Calculated properties

PBEsol ΔSCF on HSE06 geometries gives an O atom (bonded to 3 Ga at 1.89 to 1.93 Å; 3.0 Å from the defect's centre; 1.4 Å into the β-Ga2O3 from the interface) at interstitial H (charge -1; 1.1 Å into the β-Ga2O3 from the interface) in a stack of non-crystalline SiO2 on the (-201) plane of beta-phase Ga2O3 (remark: atoms' shifts narrowly missed their lab check; one small model of the interface; includes a wider rearrangement of the stack; a lower structure may be missing) a shift in O 1s binding energy relative to the average O 1s line in pristine β-Ga2O3 of -1.12 eV, an initial-state part of the O 1s shift (relative to the mean line inside the β-Ga2O3 without the defect) of -1.09 eV and a final-state (screening) part of the O 1s shift (relative to the mean line inside the β-Ga2O3 without the defect) of -0.03 eV.

harmonic transition-state theory on RPBE//rev-vdW-DF2 predicts that the reaction AlBrCl3* → AlBrCl2* + Cl* on Al-terminated D023-ZrAl3(110) (remark: only an estimate, as no saddle converged; a reactant or product has no intact minimum) has a log10 of the reverse reaction rate per site in s⁻¹ at unit coverages and 300 °C of 7.3.

LAK on r²SCAN geometries gives an O atom (bonded to 4 In; 3.78 Å from the defect) at interstitial H (charge -1; as a hydroxyl; nearest metals In at 2.5 Å, Ga at 2.7 Å, In at 2.8 Å, In at 2.8 Å and Ga at 2.9 Å) in amorphous ternary oxide containing indium and gallium in a mole ratio of 2 to 1 (remark: such values missed their lab check; a learned potential made the glass; it may ionize in a larger cell; metals trap two of the electrons, and in HSE06 such forms are almost never as stable as charge +1; includes a lasting rearrangement of the glass) a C_Q(¹⁷O) of -2.29 MHz.

DFT (r2SCAN) predicts that beryllium at the indium position paired with antisite phosphorus on the indium sublattice (BeIn–PIn) in zinc-blende InP (charge -1, Cs symmetry, atom: the defect's P, with 4 P as neighbours) (remark: further local modes may be missing; the cell may be too small) has a maximum eigenvalue of the atom's 3×3 on-site Hessian block (all other atoms frozen) of 8.30 eV/Å², a second-largest eigenvalue of the single-atom Hessian (all other atoms frozen) of 7.72 eV/Å² and an on-site force constant along the softest direction (all other atoms fixed) of 6.48 eV/Å².

HSE06 on r²SCAN geometries gives a Ga atom (with a share of the trapped electrons; neighbours O at 1.86, 1.87 and 1.87 Å; nearest metal Zn at 2.61 Å; 1.63 Å from the defect) at an O vacancy (charge 0; the missing O was bonded to 1 Ga and 3 Zn; nearest metals Ga at 1.6 Å, Zn at 1.7 Å, Zn at 1.8 Å, Zn at 2.7 Å and Zn at 3.0 Å) in amorphous In-Ga-Zn oxide (In:Ga:Zn = 1:3:6) (remark: such values missed their lab check; a learned potential made the glass; the sign means little, as η is near 1) a nuclear quadrupole coupling constant C_Q of ⁷¹Ga of -5.9 MHz and a η (EFG) of 0.98.

a mean-field microkinetic model on optB88-vdW//rev-vdW-DF2 (worse than guessing on published processes) predicts that thermal ALD of CuAl2 on Al/Cu-terminated θ-CuAl2(101) from Cu(hfac)(vtms), then Al(N(CH3)2)3, then H2 (doses: 10 Pa for 2 s then 100 Pa for 10 s then 100 Pa for 10 s, with 5 s purges, hfac: hexafluoroacetylacetonate, vtms: vinyltrimethylsilane, SiC5H12) (remark: this model missed its lab check; the precursor already loosens a ligand as it lands; the model has no sink for the precursor's carbon, so any that stays limits growth; saturation is unsure, as dense layers rebuild the surface; no growth of CuAl2, with solid C favoured; that may be false, as this functional puts deposition too far uphill) has a net Al GPC at 200 °C of 0.00 atoms/nm² and a net Cu GPC at 200 °C of 0.00 atoms/nm².

hybrid DFT (HSE06) predicts that oxygen vacancy with 2 incorporated fluorine atoms near the interface of amorphous SiO2 on amorphous InGaZnO4 (at a depth of 6.3 Å in amorphous InGaZnO4 from interface 2) (remark: one site in one model; shallow levels aren't counted; its depth differs with its charge) has a stable charge state q for any E_F in the a-InGaZnO4 gap of 0.00 e.

B3LYP-D4/C-PCM predicts that the third transition state in the aqueous cleavage of the Si-O bond of Si(OH)2-O in the ring Si(OH)2O(SiH2O)3 (a cluster model of SiO2) by H2PO4⁻ (3 further explicit waters, etchant at 1 mol/L, associative path; at this point: Si-O breaks) has a Si–O(leaving group) distance of 2.208 Å and an imaginary-mode frequency ν_i (magnitude) of 79 1/cm.

hybrid DFT (HSE06) gives K on Al's site in wurtzite AlN (space group P63mc) (charge -1, spin 1/2, about Cs symmetry, nucleus: N with 3 Al at 1.88 to 1.91 Å and 1 K at 2.29 Å, with the most spin) a N_p↑ − N_p↓ in the atom's PAW sphere of 0.521 electrons.

r²SCAN+rVV10 predicts that a free-standing (100) film of 6 cation layers cut from polar orthorhombic (Pca21) ZrO2 (polar axis c, 1×2 cell, bare, doped with 1 Ta for Zr and 1 N for O per 51 Å² cell, dopants in the middle layers) (remark: not checked against measurements; the doped film is only metastable) has a mean effective coordination number (ECoN) of Ta of 5.4, an average nearest-neighbor bond length of Ta of 1.999 Å, an average Bader effective charge of Ta of 2.85 e, a ⟨CN⟩(N–cation) of 4, an average nearest-neighbor bond length of N of 2.180 Å and an average Bader effective charge of N of -1.62 e.

r²SCAN+rVV10//rev-vdW-DF2 gives HCOOH* → HCOO* + H* on Ir(211) with 1.6 hfac ligands per nm² preadsorbed (1.82 nm² cell, hfac: hexafluoroacetylacetonate) (remark: the same calculation in rev-vdW-DF2 missed its lab check on clean surfaces' barriers; the clean surface's cell may differ in width) a transition-state energy relative to that on the clean surface, both referenced to the gas phase of -0.21 eV.

DFT (r2SCAN) gives an O atom (bonded to 2 In and 1 Zn; 3.49 Å from the defect) at interstitial H (charge -1; as H on metal; nearest metals In at 1.8 Å, Zn at 2.0 Å, In at 2.6 Å, Ga at 3.0 Å and Ga at 3.2 Å) in amorphous 4:1:1 indium-gallium-zinc oxide (remark: not checked against measurements; a learned potential made the glass; usually not the lowest form at this charge; without the cell's charged background, about 0.2 eV higher per unit of positive charge; with the core hole its sign may differ) an O 1s BE shift (initial state only) vs. mean O BE of the defect-free film of -0.11 eV and an initial-state O 1s core-level shift (CLS) from the same atom's binding energy in the pristine structure of 0.25 eV.

DFT (r2SCAN) gives one H atom captured in an O vacancy in a-InSnZnO_x (In:Sn:Zn = 4:1:1) (mean across sites) (remark: a learned potential made the glass; not checked against measurements) a reaction energy per H atom for vacancy filling by H2 gas (negative if favourable), vacancy charge 0 empty and +1 filled, E_F at the conduction band minimum of -0.72 eV and a reaction energy per H atom for vacancy filling by H2 gas (negative if favourable), vacancy charge +2 empty and +1 filled, E_F at the conduction band minimum of 0.28 eV.

optB88-vdW//rev-vdW-DF2 predicts that SiF2I2* → SiFI2* + F* on Si-terminated HfSi(210) (b < c < a) (remark: the same calculation in rev-vdW-DF2 missed its lab check; it probably has a faster way to split) has a transition-state energy relative to the gas-phase reactant of -1.35 eV.

HSE06-D3(BJ)//r²SCAN+rVV10 with a CCSD(T) cluster correction gives the reaction O-BCl2* + H2 → O-BHCl* + HCl (co-reactant's ligand exchange; following O-H* + BCl3 → O-BCl2* + HCl; the grafted B is bonded to one O of the surface) on α-cristobalite SiO2(101) surface with 4.9 single silanol groups/nm² (A_cell = 1.63 nm²) (remark: not checked against measurements) a binding energy of the reactant to the surface (negative if bound) of -0.09 eV, a reaction energy from separated reactants to separated products of 0.60 eV, a ΔE (separated reactants → adsorbed products, before desorption) of 0.16 eV and a desorption energy of the gas-phase product of 0.44 eV.

DD-PBE0 on HSE06 geometries gives zirconium at the hafnium position paired with a copper interstitial defect (Zr_Hf–Cu_i) in baddeleyite-type HfO2 (charge 0, spin 1/2, about C1 symmetry, nucleus: O with 3 Hf at 2.12 to 2.22 Å and 1 Zr at 2.32 Å, 2.32 Å from the atom with the most spin) (remark: this charge is never the stable one) a ¹⁷O A_iso of -10.5 MHz, an anisotropic ¹⁷O hyperfine coupling constant b (A∥ = a + 2b) of -6.85 MHz, a ¹⁷O quadrupole coupling constant of -0.49 MHz and a ∫(ρ↑ − ρ↓) dV over the atom's Voronoi cell of 0.059 electrons.